Computed values

* tetragonal Ti8CN4 in No. 115: DFT (r2SCAN) bulk modulus K 215 GPa